Simulation summary

## beta-Si3N4 [P63/m], As on Si's site, charge -2, spin 1/2, about C1 symmetry, nucleus: Si with 4 N at 1.64 to 1.78 Å, 3.54 Å from the atom with the most spin
HSE06 results
remark: this charge is never the stable one; the isotropic part lacks core polarization
isotropic hyperfine constant a(²⁹Si): 3.91 MHz
axial component b of the ²⁹Si hyperfine tensor (A∥ = a + 2b): -1.82 MHz

## diamond cubic Si [Fd-3m], Pt on Si's site, charge +1, spin 1/2, about C3v symmetry, nucleus: Si with 4 Si at 2.36 Å, 9.81 Å from the atom with the most spin, mean of 3 alike
r2SCAN on HSE06 geometries results
remark: rough, as it's sensitive to the k-mesh; the isotropic part lacks core polarization
isotropic hyperfine constant a(²⁹Si): -4.00 MHz
axial component b of the ²⁹Si hyperfine tensor (A∥ = a + 2b): -1.23 MHz

## quartz (silicon dioxide) [P3221], C_{O}-C_{O} complex, charge +1, spin 1/2, about C1 symmetry, nucleus: Si with 2 O at 1.57 Å and 2 C at 1.82 to 1.87 Å, 1.87 Å from the atom with the most spin
DD-PBE0 on HSE06 geometries results
remark: this charge is never the stable one; the isotropic part lacks core polarization
isotropic hyperfine constant a(²⁹Si): 23.6 MHz
axial component b of the ²⁹Si hyperfine tensor (A∥ = a + 2b): -36.3 MHz

## 4H-silicon carbide, Va_{Si}-P_{Si} complex, 4H polytype, charge -1, spin 1, on the hexagonal site of Si and the quasi-cubic site of Si, about Cs symmetry, nucleus: Si with 4 C at 1.83 to 1.90 Å, 1.83 Å from the atom with the most spin, mean of 2 alike
HSE06 results
remark: the isotropic part lacks core polarization
isotropic hyperfine constant a(²⁹Si): 14.9 MHz
axial component b of the ²⁹Si hyperfine tensor (A∥ = a + 2b): 0.25 MHz